DFT results

At the r²SCAN level, B2 MnNi (space group Pm-3m) (at 300 K) (remark: metallic, and in good metals electrons carry most of the heat; the lattice part leaves out scattering by electrons, so may be too high) shows an electronic thermal conductivity by Wiedemann Franz at 300 K (PBEsol) of 230 W/(m K), a lattice thermal conductivity of 38 W/(m K), an isotopically pure lattice thermal conductivity of 44 W/(m K), a lattice thermal conductivity in 100 nm grains of 27 W/(m K), a lattice thermal diffusivity of 13 mm²/s, an isochoric heat capacity of 3.05 MJ/(m³ K) and a heat capacity weighted anharmonic linewidth percent of frequency of 0.34.
According to r²SCAN, tetragonal Zr5Si4 (space group P41212, No. 92) (T = 300 K) (remark: metallic, and in good metals electrons carry most of the heat; the lattice part leaves out scattering by electrons, so may be too high) has an electronic thermal conductivity by Wiedemann Franz at 300 K of 8.9 W/(m K), a lattice thermal conductivity of 7.5 W/(m K), an isotopically pure lattice thermal conductivity of 7.6 W/(m K), a lattice thermal conductivity in 100 nm grains of 3.8 W/(m K), a lattice thermal diffusivity of 3.7 mm²/s, an isochoric heat capacity of 2.00 MJ/(m³ K) and a heat capacity weighted anharmonic linewidth percent of frequency of 0.72.
At the r²SCAN level, orthorhombic ordered TiGe0.5Si1.5 (space group Pmmn, No. 59) (T = 300 K) (remark: metallic, and in good metals electrons carry most of the heat; the lattice part leaves out scattering by electrons, so may be too high) shows an electronic thermal conductivity by Wiedemann Franz at 300 K of 38 W/(m K), a lattice thermal conductivity (a) of 25 W/(m K), a lattice thermal conductivity (b) of 25 W/(m K) and a lattice thermal conductivity (c) of 7.4 W/(m K).
As measured, MnB2 (P6/mmm) has a thermal conductivity of 10.2 W/(m K). According to r²SCAN, AlB2-type manganese diboride (T = 300 K) (remark: metallic, and in good metals electrons carry most of the heat; the lattice part leaves out scattering by electrons, so may be too high) has an electronic thermal conductivity by Wiedemann Franz at 300 K (PBEsol) of 27 W/(m K), a lattice thermal conductivity of 80 W/(m K), an isotopically pure lattice thermal conductivity of 92 W/(m K), a lattice thermal conductivity in 100 nm grains of 31 W/(m K), a lattice thermal diffusivity of 24 mm²/s, an isochoric heat capacity of 3.37 MJ/(m³ K) and a heat capacity weighted anharmonic linewidth percent of frequency of 0.46.
According to r²SCAN, hexagonal Sc5Ge3 (space group P63/mcm, No. 193) (T = 300 K) (remark: metallic, and in good metals electrons carry most of the heat; the lattice part leaves out scattering by electrons, so may be too high) has an electronic thermal conductivity by Wiedemann Franz at 300 K of 8.5 W/(m K), a lattice thermal conductivity (a) of 7.2 W/(m K), a lattice thermal conductivity (b) of 7.2 W/(m K) and a lattice thermal conductivity (c) of 6.8 W/(m K).
At the r²SCAN level, orthorhombic Ir2Si (space group Pnma, No. 62) (T = 300 K) (remark: metallic, and in good metals electrons carry most of the heat; the lattice part leaves out scattering by electrons, so may be too high) shows an electronic thermal conductivity by Wiedemann Franz at 300 K of 16 W/(m K), a lattice thermal conductivity within one 100 nm grain (a) of 4.3 W/(m K), a lattice thermal conductivity within one 100 nm grain (b) of 5.8 W/(m K) and a lattice thermal conductivity within one 100 nm grain (c) of 2.8 W/(m K).
At the r²SCAN level, D022 VNi3 (space group I4/mmm) (at 300 K) (remark: metallic, and in good metals electrons carry most of the heat; the lattice part leaves out scattering by electrons, so may be too high) shows an electronic thermal conductivity by Wiedemann Franz at 300 K of 54 W/(m K), a lattice thermal conductivity of 24 W/(m K), an isotopically pure lattice thermal conductivity of 27 W/(m K), a lattice thermal conductivity in 100 nm grains of 18 W/(m K), a lattice thermal diffusivity of 6.8 mm²/s, an isochoric heat capacity of 3.49 MJ/(m³ K) and a heat capacity weighted anharmonic linewidth percent of frequency of 0.49.
Measurements on TaN (P-62m) find a thermal conductivity of 9.54 W/(m K) (ε, hexagonal). At the r²SCAN level, TaN (space group P-62m) (at 300 K) (remark: metallic, and in good metals electrons carry most of the heat; the lattice part leaves out scattering by electrons, so may be too high) shows an electronic thermal conductivity by Wiedemann Franz at 300 K of 64 W/(m K), a lattice thermal conductivity of 200 W/(m K), an isotopically pure lattice thermal conductivity of 200 W/(m K), a lattice thermal conductivity in 100 nm grains of 49 W/(m K), a lattice thermal diffusivity of 77 mm²/s, an isochoric heat capacity of 2.63 MJ/(m³ K) and a heat capacity weighted anharmonic linewidth percent of frequency of 0.13.
According to r²SCAN+rVV10, tetragonal Ta2Se (space group P4/nmm, No. 129) (T = 300 K) (remark: metallic, and in good metals electrons carry most of the heat; the lattice part leaves out scattering by electrons, so may be too high) has an electronic thermal conductivity by Wiedemann Franz at 300 K (r2SCAN) of 5.2 W/(m K), a lattice thermal conductivity of 12 W/(m K), an isotopically pure lattice thermal conductivity of 12 W/(m K), a lattice thermal conductivity in 100 nm grains of 8.1 W/(m K), a lattice thermal diffusivity of 5.7 mm²/s, an isochoric heat capacity of 2.10 MJ/(m³ K) and a heat capacity weighted anharmonic linewidth percent of frequency of 0.60.
According to r²SCAN, orthorhombic Ru2Si (space group Pnma, No. 62) (T = 300 K) (remark: metallic, and in good metals electrons carry most of the heat; the lattice part leaves out scattering by electrons, so may be too high) has an electronic thermal conductivity by Wiedemann Franz at 300 K of 19 W/(m K), a lattice thermal conductivity of 8.0 W/(m K), an isotopically pure lattice thermal conductivity of 8.2 W/(m K), a lattice thermal conductivity in 100 nm grains of 5.5 W/(m K), a lattice thermal diffusivity of 2.8 mm²/s, an isochoric heat capacity of 2.86 MJ/(m³ K) and a heat capacity weighted anharmonic linewidth percent of frequency of 1.2.
Experimentally, Co (P63/mmc) has a thermal conductivity of 99.2 W/(m K) (near room temperature). According to r²SCAN, Co (space group P4132) (at 300 K) (remark: metallic, and in good metals electrons carry most of the heat; the lattice part leaves out scattering by electrons, so may be too high) has an electronic thermal conductivity by Wiedemann Franz at 300 K (PBEsol) of 160 W/(m K), a lattice thermal conductivity of 1.2 W/(m K), an isotopically pure lattice thermal conductivity of 1.2 W/(m K), a lattice thermal conductivity in 100 nm grains of 1.2 W/(m K), a lattice thermal diffusivity of 0.35 mm²/s, an isochoric heat capacity of 3.51 MJ/(m³ K) and a heat capacity weighted anharmonic linewidth percent of frequency of 7.1.
According to r²SCAN, tetragonal Ta4N5 (space group I4/m, No. 87) (T = 300 K) (remark: metallic, and in good metals electrons carry most of the heat; the lattice part leaves out scattering by electrons, so may be too high) has an electronic thermal conductivity by Wiedemann Franz at 300 K of 9.4 W/(m K), a lattice thermal conductivity of 17 W/(m K), an isotopically pure lattice thermal conductivity of 17 W/(m K), a lattice thermal conductivity in 100 nm grains of 9.5 W/(m K), a lattice thermal diffusivity of 6.3 mm²/s, an isochoric heat capacity of 2.77 MJ/(m³ K) and a heat capacity weighted anharmonic linewidth percent of frequency of 0.93.
According to r²SCAN, tetragonal ordered Zr0.5Ti0.5N (space group P4/mmm, No. 123) (T = 300 K) (remark: metallic, and in good metals electrons carry most of the heat; the lattice part leaves out scattering by electrons, so may be too high) has an electronic thermal conductivity by Wiedemann Franz at 300 K of 29 W/(m K), a lattice thermal conductivity (a) of 22 W/(m K), a lattice thermal conductivity (b) of 22 W/(m K) and a lattice thermal conductivity (c) of 20 W/(m K).
At the r²SCAN level, A15 Nb3Pt (space group Pm-3n, No. 223) (T = 300 K) (remark: metallic, and in good metals electrons carry most of the heat; the lattice part leaves out scattering by electrons, so may be too high) shows an electronic thermal conductivity by Wiedemann Franz at 300 K (PBEsol + spin-orbit coupling) of 2.6 W/(m K), a lattice thermal conductivity of 13 W/(m K), an isotopically pure lattice thermal conductivity of 13 W/(m K), a lattice thermal conductivity in 100 nm grains of 8.7 W/(m K), a lattice thermal diffusivity of 5.6 mm²/s, an isochoric heat capacity of 2.29 MJ/(m³ K) and a heat capacity weighted anharmonic linewidth percent of frequency of 0.61.
At the r²SCAN level, CuAl2-type Ta2Ni (space group I4/mcm) (at 300 K) (remark: metallic, and in good metals electrons carry most of the heat; the lattice part leaves out scattering by electrons, so may be too high) shows an electronic thermal conductivity by Wiedemann Franz at 300 K of 18 W/(m K), a lattice thermal conductivity of 19 W/(m K), an isotopically pure lattice thermal conductivity of 20 W/(m K), a lattice thermal conductivity in 100 nm grains of 11 W/(m K), a lattice thermal diffusivity of 7.6 mm²/s, an isochoric heat capacity of 2.53 MJ/(m³ K) and a heat capacity weighted anharmonic linewidth percent of frequency of 0.41.
At the r²SCAN level, beta-MoNi4 (T = 300 K) (remark: metallic, and in good metals electrons carry most of the heat; the lattice part leaves out scattering by electrons, so may be too high) shows an electronic thermal conductivity by Wiedemann Franz at 300 K of 22 W/(m K), a lattice thermal conductivity of 20 W/(m K), an isotopically pure lattice thermal conductivity of 23 W/(m K), a lattice thermal conductivity in 100 nm grains of 15 W/(m K), a lattice thermal diffusivity of 5.8 mm²/s, an isochoric heat capacity of 3.37 MJ/(m³ K) and a heat capacity weighted anharmonic linewidth percent of frequency of 0.57.
In the lab, YB4 (P4/mbm) shows a thermal conductivity of 29.2 W/(m K) (300 K). At the r²SCAN level, YB4 (space group P4/mbm) (at 300 K) (remark: metallic, and in good metals electrons carry most of the heat; the lattice part leaves out scattering by electrons, so may be too high) shows an electronic thermal conductivity by Wiedemann Franz at 300 K of 39 W/(m K), a lattice thermal conductivity of 42 W/(m K), an isotopically pure lattice thermal conductivity of 45 W/(m K), a lattice thermal conductivity in 100 nm grains of 13 W/(m K), a lattice thermal diffusivity of 18 mm²/s, an isochoric heat capacity of 2.35 MJ/(m³ K) and a heat capacity weighted anharmonic linewidth percent of frequency of 0.49.
According to r²SCAN, Zr2InN MAX phase (T = 300 K) (remark: metallic, and in good metals electrons carry most of the heat; the lattice part leaves out scattering by electrons, so may be too high) has an electronic thermal conductivity by Wiedemann Franz at 300 K of 23 W/(m K), a lattice thermal conductivity (a) of 15 W/(m K), a lattice thermal conductivity (b) of 15 W/(m K) and a lattice thermal conductivity (c) of 7.1 W/(m K).
According to r²SCAN, CaRh3B2 (space group P6/mmm) (at 300 K) (remark: metallic, and in good metals electrons carry most of the heat; the lattice part leaves out scattering by electrons, so may be too high) has an electronic thermal conductivity by Wiedemann Franz at 300 K of 78 W/(m K), a lattice thermal conductivity of 17 W/(m K), an isotopically pure lattice thermal conductivity of 18 W/(m K), a lattice thermal conductivity in 100 nm grains of 12 W/(m K), a lattice thermal diffusivity of 6.4 mm²/s, an isochoric heat capacity of 2.69 MJ/(m³ K) and a heat capacity weighted anharmonic linewidth percent of frequency of 1.5.
As measured, TaSi2 (P6422) has a thermal conductivity of 21.8 W/(m K) (298 K) and a thermal conductivity of 0.38 W/(cm K) (hexagonal). At the r²SCAN level, hexagonal tantalum disilicide (T = 300 K) (remark: metallic, and in good metals electrons carry most of the heat; the lattice part leaves out scattering by electrons, so may be too high) shows an electronic thermal conductivity by Wiedemann Franz at 300 K of 25 W/(m K), a lattice thermal conductivity (a) of 18 W/(m K), a lattice thermal conductivity (b) of 18 W/(m K) and a lattice thermal conductivity (c) of 24 W/(m K).
According to r²SCAN, trigonal MnCoGe (space group P3m1, No. 156) (T = 300 K) (remark: metallic, and in good metals electrons carry most of the heat; the lattice part leaves out scattering by electrons, so may be too high) has an electronic thermal conductivity by Wiedemann Franz at 300 K (PBEsol) of 15 W/(m K), a lattice thermal conductivity of 3.6 W/(m K), an isotopically pure lattice thermal conductivity of 3.6 W/(m K), a lattice thermal conductivity in 100 nm grains of 2.9 W/(m K), a lattice thermal diffusivity of 1.2 mm²/s, an isochoric heat capacity of 3.01 MJ/(m³ K) and a heat capacity weighted anharmonic linewidth percent of frequency of 3.2.
At the r²SCAN level, tetragonal Ti2Ag (space group I4/mmm, No. 139) (T = 300 K) (remark: metallic, and in good metals electrons carry most of the heat; the lattice part leaves out scattering by electrons, so may be too high) shows an electronic thermal conductivity by Wiedemann Franz at 300 K of 33 W/(m K), a lattice thermal conductivity (a) of 12 W/(m K), a lattice thermal conductivity (b) of 12 W/(m K) and a lattice thermal conductivity (c) of 5.7 W/(m K).
At the r²SCAN level, trigonal HfAl4C4 (space group P-3m1, No. 164) (T = 300 K) (remark: metallic, and in good metals electrons carry most of the heat; the lattice part leaves out scattering by electrons, so may be too high) shows an electronic thermal conductivity by Wiedemann Franz at 300 K of 6.7 W/(m K), a lattice thermal conductivity of 17 W/(m K), an isotopically pure lattice thermal conductivity of 17 W/(m K), a lattice thermal conductivity in 100 nm grains of 12 W/(m K), a lattice thermal diffusivity of 7.1 mm²/s, an isochoric heat capacity of 2.41 MJ/(m³ K) and a heat capacity weighted anharmonic linewidth percent of frequency of 0.95.
At the r²SCAN level, B19 MoIr (T = 300 K) (remark: metallic, and in good metals electrons carry most of the heat; the lattice part leaves out scattering by electrons, so may be too high) shows an electronic thermal conductivity by Wiedemann Franz at 300 K of 64 W/(m K), a lattice thermal conductivity (a) of 18 W/(m K), a lattice thermal conductivity (b) of 30 W/(m K) and a lattice thermal conductivity (c) of 14 W/(m K).